Computed values

LuPtSi (Pnma); r²SCAN; optical absorption per unit volume of a small spherical particle in water between 400 and 700 nm: 17 μm²/μm³; optical absorption per unit volume of a small spherical particle in water between 700 and 1350 nm: 7.7 μm²/μm³
RbLa2AgS4 (Cmcm); r²SCAN+rVV10; V/N: 27.2 Å3/atom